{"formula": "B1 lead sulfide", "case": "copper substitutional on lead (Cu_{Pb}), 25% Cu", "experimental value": "undoped PbS (cubic, Fm-3m): band gap = 0.41 eV (298 K)", "xc": "HSE06", "calculated widest band gap in the vicinity of the Fermi level [eV]": 0.347, "calculated E_LUMO − E_HOMO [eV]": 0.000}
{"formula": "tetragonal TaNb₂Rh₃", "sg": "P4/mmm, No. 123", "case": "vanadium substitutional on tantalum, 1 in 4", "xc": "PBEsol", "density of states within about 0.4 eV of the Fermi energy [states/eV per atom]": 0.826}
{"formula": "orthorhombic ordered InSe₀.₅S₀.₅", "sg": "Pmn2₁, No. 31", "xc": "TASK", "electron effective mass [m₀]": 0.23}
{"formula": "orthorhombic Ba₃MgGe₂(010) slab", "sg": "Ibam, No. 72", "case": "15.3 Å film", "xc": "HSE06", "ionization potential (IP) [eV]": 2.14}
{"formula": "4Hb-tantalum disulfide", "xc": "rVV10", "density of states within about 0.4 eV of the Fermi energy [states/eV per atom]": 0.548}
{"formula": "KSrRhH6", "sg": "F-43m", "case": "(110) surface, 8.1 Å film", "xc": "PET-OMat-S (machine-learned potential)", "surface formation energy [J/m2]": 0.35}
{"formula": "monoclinic ZrNbSe₂Te₂", "sg": "P2/m, No. 10", "case": "bismuth substitutional on tellurium (Bi_{Te}), 1 in 8", "xc": "r2SCAN+D3(BJ)", "lattice parameter a [Å]": 6.439, "lattice parameter b [Å]": 3.682, "c lattice constant [Å]": 6.611, "mean dopant–neighbour distance over the 3 closest atoms [Å]": 2.971, "change in average atomic volume [%]": -0.382}
{"formula": "tetragonal ordered BaIn₃.₅Al₀.₅", "sg": "P4̄m2, No. 115", "xc": "HSEsol", "density of states within about 0.4 eV of the Fermi energy [states/eV per atom]": 0.247}
{"formula": "orthorhombic Ba₂ZnH₆", "sg": "Fmmm, No. 69", "xc": "r2SCAN", "theoretical density [g/cm³]": 4.650, "avg. NN distance rNN [Å]": 2.159, "average distance between Zn and its 2 nearest neighbours [Å]": 1.660}
{"formula": "tetragonal La₂PdGa(110) slab", "sg": "P4/mmm, No. 123", "case": "7.7 Å film", "xc": "LDA", "work function [eV]": 3.29}
{"formula": "AgAl4", "sg": "C2/m", "case": "Si substituting for Al, 1 in 24", "xc": "LDA", "density of states within about 0.4 eV of the Fermi energy [states/eV per atom]": 0.362}
{"formula": "Heusler FeCo₂Ge", "case": "magnesium substitutional on iron (Mg_{Fe}), 1 in 8", "xc": "PBEsol", "substitution energy E_sub [eV]": -0.31}